DFT results

Crystal; Space group; System; Method; Result
AsTeF; P2_1, #4; -; r2SCAN+rVV10; "mass density 5.33 g/cm3; decomposition energy (negative if stable) 23 meV per atom; cohesive energy per atom 3.15 eV atom⁻¹"
Cs2PtI2Cl4; I4/mmm, #139; -; r2SCAN+rVV10; "mass density 4.95 g/cm3; decomposition energy (negative if stable) 30 meV per atom; cohesive energy per atom 3.11 eV atom⁻¹"
ZrMoBC; Cmcm, #63; -; DFT (r2SCAN); "mass density 7.44 g/cm3; cohesive energy per atom 7.02 eV atom⁻¹; D(EF) 0.295 per eV per atom"
AgInO(AsO4); Pnma, #62; ISPIN = 1; r2SCAN+rVV10; "mass density 5.79 g/cm3; cohesive energy per atom 4.12 eV atom⁻¹; D(EF) 0.315 per eV per atom"
TlFeO(CO3); P6_3/m, #176; -; r2SCAN+U; "mass density 5.41 g/cm3; decomposition energy (negative if stable) 85 meV per atom"
Co6PdPt; Fm-3m; -; DFT (r2SCAN); "mass density 11.23 g/cm3; decomposition energy (negative if stable) 43 meV per atom; cohesive energy per atom 4.79 eV atom⁻¹; D(EF) 0.67 per eV per atom"
Ti3Ni4P4; Pm, #6; -; DFT (r2SCAN); "mass density 5.80 g/cm3; decomposition energy (negative if stable) -12 meV per atom; cohesive energy per atom 5.22 eV atom⁻¹; D(EF) 0.23 per eV per atom"
Cs12Ba6MnMo11O48; P1, #1; -; r2SCAN+U; "mass density 4.64 g/cm3; decomposition energy (negative if stable) 5 meV per atom"
Co3NiPdPtCu4; P4/mmm; -; DFT (r2SCAN); "mass density 10.98 g/cm3; decomposition energy (negative if stable) 28 meV per atom; cohesive energy per atom 4.49 eV atom⁻¹; D(EF) 0.57 per eV per atom"
Ca3ZrO5; Pmc21; no spin; DFT (r2SCAN); "mass density 3.96 g/cm3; cohesive energy per atom 6.30 eV atom⁻¹"
Ga2IrO6; P321; -; DFT (r2SCAN); "mass density 7.75 g/cm3; decomposition energy (negative if stable) 71 meV per atom; cohesive energy per atom 4.73 eV atom⁻¹"
FeVS4; I-4; -; DFT (r2SCAN); "mass density 2.77 g/cm3; decomposition energy (negative if stable) 208 meV per atom; cohesive energy per atom 4.08 eV atom⁻¹"
Nb2V5Cu3; Pmm2, #25; -; DFT (r2SCAN); "mass density 7.52 g/cm3; decomposition energy (negative if stable) 43 meV per atom; D(EF) 1.03 per eV per atom"
Ni2SiTe4; P3m1, #156; -; r2SCAN+rVV10; "mass density 6.44 g/cm3; decomposition energy (negative if stable) 154 meV per atom; cohesive energy per atom 3.61 eV atom⁻¹; D(EF) 0.43 per eV per atom"
VSbO4Se; P1, #1; -; r2SCAN+U+rVV10; "mass density 5.39 g/cm3; decomposition energy (negative if stable) 50 meV per atom"
PtAu2MoO6; P2_1/m, #11; ISPIN = 1; DFT (r2SCAN); "mass density 8.79 g/cm3; cohesive energy per atom 4.48 eV atom⁻¹"